First-principles data

Formula & Symmetry & Functional & Heat of formation [eV atom⁻¹] & measured \\
\hline
monoclinic CsCu$_{2}$I$_{2}$Br & P2$_{1}$/m, No. 11 & r²SCAN+rVV10 & -0.78 & - \\
orthorhombic MnIr$_{3}$ & Pmmn, No. 59 & r²SCAN & -0.20 & - \\
tetragonal La$_{2}$Rh$_{4}$PtSb$_{3}$ & P$\bar{4}$m2, No. 115 & r²SCAN & -0.86 & - \\
orthorhombic gadolinium chloride (GdCl$_{3}$) & Cmcm, No. 63 & r²SCAN+rVV10 & -2.69 & GdCl3 (P63/m): formation enthalpy -1004 kJ/mol, or -2.601 eV/atom (298 K) \\
rhombohedral FrGeCl$_{3}$ & R3m, No. 160 & r²SCAN+rVV10 & -1.58 & - \\
triclinic MoHC$_{2}$O$_{3}$Cl$_{6}$ & P$\bar{1}$, No. 2 & r²SCAN+U+rVV10 & -0.88 & - \\
CeCdI6 & P-31m & r²SCAN+rVV10 & -1.04 & - \\
tetragonal Nb$_{3}$Ga$_{2}$ & P4/mbm, No. 127 & r²SCAN & -0.45 & - \\
trigonal Mg$_{6}$PdPt$_{2}$ & P$\bar{3}$m1, No. 164 & r²SCAN & -0.62 & - \\
MgZrIn2 & P4/mmm & r²SCAN & -0.37 & - \\
tetragonal iron(III) niobate (FeNbO$_{4}$) & I$\bar{4}$m2, No. 119 & r²SCAN+U & -2.43 & - \\
trigonal K$_{3}$CmSb$_{2}$O$_{6}$ & P$\bar{3}$m1, No. 164 & r²SCAN & -2.10 & - \\
KBaPuO4 & I4mm & r²SCAN+U & -2.88 & - \\
V4Mn5Ru & P4/mmm & r²SCAN & -0.19 & - \\
orthorhombic Ti$_{3}$C$_{2}$ & Fddd, No. 70 & r²SCAN & -0.90 & - \\
NaSr3Sb2H & Immm & r²SCAN+rVV10 & -1.07 & - \\
GdAuOS & P2221 & r²SCAN & -2.10 & - \\
NaPdBr5 & C2/c & r²SCAN+rVV10 & -0.66 & - \\
tetragonal Rh$_{2}$CrSn & P4/mmm, No. 123 & r²SCAN & -0.34 & - \\
monoclinic LiMnP$_{2}$S$_{6}$ & C2, No. 5 & r²SCAN+rVV10 & -0.68 & - \\
tetragonal ScPd$_{6}$Tl & P4/mmm, No. 123 & r²SCAN & -0.55 & - \\
cubic K$_{2}$NaLuF$_{6}$ & Fm$\bar{3}$m, No. 225 & r²SCAN & -3.55 & - \\
tetragonal HfPd$_{12}$Al$_{3}$ & P4/mmm, No. 123 & r²SCAN & -0.68 & - \\
AmPO$_{4}$ monazite & - & r²SCAN & -3.00 & - \\